First-principles data

When gaseous Te(NHMe)2 (name: bis(methylamido)tellurium) is calculated with ωB97M-V//ωB97X-D3(BJ) (remark: not checked against measurements), the vertical ionization energy is 8.10 eV, the adiabatic ionization energy is 7.43 eV, the adiabatic electron affinity is 0.19 eV and the anion vertical detachment energy is 1.61 eV. When gaseous tBuBr (name: tert-butyl bromide) is calculated with r2SCAN-D4//ωB97X-D3(BJ) (remark: this method's mean absolute error is over its lab check's limit), the vertical ionization energy is 9.76 eV. When gaseous SeOBr2 (name: dibromooxoselenium) is calculated with CCSD(T)//ωB97X-D3(BJ) (remark: not checked against measurements), the vertical ionization energy is 10.59 eV, the adiabatic ionization energy is 10.46 eV, the vertical electron affinity is 1.27 eV, the adiabatic electron affinity is 2.87 eV and the anion vertical detachment energy is 4.28 eV. We ran r2SCAN-D4//ωB97X-D3(BJ) on gaseous PH2(OH) (name: hydroxyphosphine) (remark: not checked against measurements) and found that its vertical ionization energy is 9.77 eV and its adiabatic ionization energy is 8.97 eV. When gaseous Hf(NEtMe)3 (name: tris(ethylmethylamido)hafnium) is calculated with r2SCAN-D4//ωB97X-D3(BJ) (remark: not checked against measurements), the vertical ionization energy is 5.33 eV and the adiabatic ionization energy (the cation is rearranged) is 4.82 eV. When gaseous Ni(CO)2(PMe3) (name: dicarbonyl(trimethylphosphine)nickel) is calculated with PBE0-D3(BJ)//ωB97X-D3(BJ) (remark: not checked against measurements; the double hybrid and the other functionals disagree), the vertical ionization energy is 7.15 eV, the adiabatic ionization energy is 6.56 eV, the vertical electron affinity is 0.28 eV, the adiabatic electron affinity is 0.47 eV and the anion vertical detachment energy is 0.59 eV. When gaseous SbO2Cl (name: chlorodioxoantimony) is calculated with PBE0-D3(BJ)//ωB97X-D3(BJ) (remark: not checked against measurements), the vertical ionization energy is 11.30 eV, the adiabatic ionization energy is 10.81 eV, the vertical electron affinity is 2.05 eV, the adiabatic electron affinity is 3.49 eV and the anion vertical detachment energy is 4.14 eV. When gaseous PH2(vinyl) (name: vinylphosphine) is calculated with CCSD(T)//ωB97X-D3(BJ) (remark: not checked against measurements), the vertical ionization energy is 9.82 eV and the adiabatic ionization energy is 8.76 eV. When gaseous SnCl4(NCMe) (name: (acetonitrile)tetrachlorotin) is calculated with ωB97M-V//ωB97X-D3(BJ) (remark: not checked against measurements), the vertical ionization energy is 10.95 eV, the adiabatic ionization energy is 9.78 eV, the vertical electron affinity is 0.70 eV, the adiabatic electron affinity (the anion is in loosely held pieces) is 2.60 eV and the anion vertical detachment energy (the anion is in loosely held pieces) is 4.14 eV. We ran r2SCAN-D4//ωB97X-D3(BJ) on gaseous Rh(C2H4)2 (name: bis(ethylene)rhodium) (remark: not checked against measurements) and found that its vertical ionization energy is 7.02 eV, its vertical electron affinity is 1.08 eV, its adiabatic electron affinity is 1.16 eV and its anion vertical detachment energy is 1.26 eV. When gaseous Zr(CH2Ph)Cl3 (name: (benzyl)trichlorozirconium) is calculated with ωB97M-V//ωB97X-D3(BJ) (remark: not checked against measurements), the vertical ionization energy is 8.57 eV, the adiabatic ionization energy (the cation is rearranged) is 7.56 eV, the vertical electron affinity is 0.77 eV, the adiabatic electron affinity (the anion is rearranged) is 1.35 eV and the anion vertical detachment energy (the anion is rearranged) is 1.77 eV. When gaseous PhCOOH (name: benzoic acid) is calculated with r2SCAN-D4//ωB97X-D3(BJ) (remark: this method's mean absolute error is over its lab check's limit), the vertical ionization energy is 9.36 eV and the adiabatic electron affinity is 0.35 eV.